crystal & system & method & remark & partial charge of the reacting W atom at the transition state from Bader analysis [e] & partial charge of the reacting O atom at the transition state from Bader analysis [e] & partial charge of the reacting Mo atom at the transition state from Bader analysis [e] & partial charge of the reacting N atom at the transition state from Bader analysis [e] \\
\hline
bare W(110) & reaction [CH2O]* + Mo(NtBu)2(NMe2)2 → NMe2* + [CH2O]Mo(NtBu)2(NMe2)* (Mo(NtBu)2(NMe2)2 = bis(tert-butylimido)bis(dimethylamido)molybdenum) at a full inhibitor layer of trimethoxy(propyl)silane (bound by Si(nPr)(OMe)3 → SiC5H13O2* + CH2O* + ½ H2; 2.0 per nm²), 1.48 nm² cell & r2SCAN+rVV10 & an unconfirmed saddle & 0.66 & -1.15 & 2.23 & -1.16 \\